- Bi2CuO4 in I4/mmm, (100) surface, 5.9 Å film: r2SCAN+SOC (remark: doubtful: it includes the strain energy of another functional's geometry) γ_surf 0.8 J/m2
- intermetallic Zr3Ir in I-42m, (101) surface, film 12.5 angstroms in thickness: DFT-r2SCAN avg. NN distance r_NN 2.712 angstrom, film thickness measured between the outermost atomic centers 11.58 angstrom, shortest interatomic distance 2.613 angstrom
- intermetallic Zr3CoAl3Sn2 in P-62m, (10-10) surface, film 6.0 angstroms in thickness: DFT-PBEsol γ_surf 1.2 J/m2
- YScAs2O8 in I-4m2, neutral As-on-Sc antisite, 48-atom cell: DFT-PBEsol theoretical width of the largest electronic gap close to E_F 3.885 eV, theoretical gap between the highest occupied and lowest unoccupied levels 3.885 eV